{"compound": "monoclinic ZrO2", "space_group": "P21/c", "system": "F on O's site next to Nb on Zr's site, charge +1, spin 1/2, on the O site with 3 Zr at a mean 2.09 Å, about C1 symmetry, nucleus: Nb with 6 O at 1.99 to 2.22 Å and 1 F at 2.23 Å, part of the defect and with the most spin", "method": "DD-PBE0 on HSE06 geometries", "remark": "not checked against measurements", "⁹³Nb quadrupolar coupling constant (C_Q) [MHz]": 97.8}